{"compound": "reaction Mo(PhEt)2(g) + 22 CH3CH2OH(g) → Mo(s) + 22 CH3CHO(g) + 16 CH4(g)", "system": "PhEt: ethylbenzene", "method": "ωB97M-V with measured sublimation enthalpies", "remark": "this method missed its lab check", "reaction enthalpy at 298 K [eV]": 0.96}
{"compound": "P6₃mc phase of GaN with 1.39% of its nitrogen atoms replaced by oxygen (6.1×10²⁰ cm⁻³)", "system": "neutral dopants arranged periodically, fixed undoped r2SCAN cell, without spin-orbit interaction", "method": "TASK on r2SCAN geometries", "remark": "not checked against measurements", "Fermi level above the conduction band edge (undoped host with as many electrons in jellium) [eV]": 0.947}
{"compound": "Fe(NH₃)₂(H₂O)₄²⁺ (aq)", "system": "octahedron, 2S+1 = 5", "method": "ωB97M-V/SMD//B3LYP-D4 with no outer waters", "Wiberg bond order from Fe to ammonia": 0.22, "Wiberg bond order from Fe to water": 0.14}
{"compound": "the gas-phase dissociation Nb(NtBu)Br3 → NbBr3 + NtBu", "method": "r2SCAN-D4//ωB97X-D3(BJ)", "remark": "not checked against measurements; the double hybrid and the other functionals disagree", "bond dissociation energy at 0 K [eV]": 5.58}
{"compound": "heavily doped InGaZnO₄ (R3m) in which 3.1×10²¹ selenium atoms per cm³ replace 6.25% of the oxygen atoms", "system": "crystal with Ga and Zn in separate layers, periodic array of neutral dopants, site beside 1 Ga and 3 Zn, at the undoped r2SCAN lattice, site symmetry 3m", "method": "r2SCAN", "remark": "not checked against measurements; another form is close in energy, and other methods may prefer it", "mean nearest-neighbor distance of Se [Å]": 2.280, "shortest nearest-neighbor distance of Se [Å]": 2.266, "longest nearest-neighbor distance of Se [Å]": 2.320, "displacement of Se from the lattice site [Å]": 0.22, "mean nearest-neighbor distance of the replaced atom in the undoped host [Å]": 1.988, "mean linear lattice strain if the cell were freed [%]": 1.661}
{"compound": "gas-phase dissociative electron attachment e⁻ + B(CH2tBu)Cl2 → BCl2 + CH2tBu⁻", "method": "ωB97M-V//ωB97X-D3(BJ)", "remark": "not checked against measurements", "thermochemical threshold energy at 0 K [eV]": 4.37}
{"compound": "amorphous InGaZnO_x (In/Ga/Zn molar ratio 2/1/1)", "system": "In atom (neighbours O at 1.99, 2.06, 2.10 and 2.24 Å; nearest metal Ga at 3.15 Å; 2.25 Å from the defect) at an O vacancy (charge +1; the missing O was bonded to 1 In, 1 Ga and 1 Zn; nearest metals Ga at 1.8 Å, In at 2.3 Å, Zn at 2.6 Å, Ga at 3.4 Å and Zn at 3.5 Å)", "method": "r2SCAN", "remark": "a learned potential made the glass; it may ionize in a larger cell; this form is never the stable one in HSE06", "net s spin on the atom (in its PAW sphere) [electrons]": 0.016, "net p spin on the atom (in its PAW sphere) [electrons]": 0.014, "net d spin on the atom (in its PAW sphere) [electrons]": 0.007}
{"compound": "wurtzite GaN with La on 33.3% of the cation sites", "system": "(0001) film at +3% biaxial strain, one quasi-random Ga32La16N48 cell", "method": "r2SCAN+rVV10", "remark": "not checked against measurements", "lattice constant a [Å]": 3.534, "lattice constant c [Å]": 5.360}